Within DFT-r2SCAN, rhombohedral YNiAl₄Sn₂ (space group #166) is found to have a density ρ of 4.878 g/cm3, a mean NN distance of 2.570 Å, an a-axis length of 4.223 Å, a c-axis lattice parameter of 32.60 Å and a mean bond length between the Sn site and its 7 nearest neighbours of 2.906 Å.
orthorhombic Mg₂NiO₃ (space group #71) was studied in DFT-HSE06, where its calculated Eg equals 5.24 eV.
Within DFT-PBEsol, tetragonal Sc₂Bi₂TeSe (space group #99) (remark: without LO-TO splitting) is found to have a maximum zone-center phonon frequency (no LO-TO splitting) of 231 1/cm.
Within GFN1-xTB (tight binding), orthorhombic NbMoWReSe₈ (space group #25) (biaxial ε∥ = +1.5%, (010) plane) is found to have a volume of 18.9 Å^3/atom.
monoclinic Pb₄Bi₄Se₅Te₅ (space group #6) was studied in rev-vdW-DF2, where its electron band mass equals 0.15 mₑ.
Within DFT-HSE06, Ca2Ta2O7 (space group Fd-3m) (+2% biaxial strain in the (001) plane) is found to have an electron band mass of 0.71 mₑ.
Sc6AsP2Sb3 (space group C2/m) (-1.5% biaxial strain in the (010) plane) was studied in DFT-HSE06, where its density of states N(E) averaged over approximately EF ± 0.4 eV equals 0.142 states/eV per atom, its strain energy per atom equals 5.257 meV atom⁻¹ and its average in-plane stress (tensile positive) equals -2.591 GPa.
Within DFT-r2SCAN, RbZn2Cl5 (space group C2) is found to have an enthalpy of formation of -1.62 eV atom⁻¹.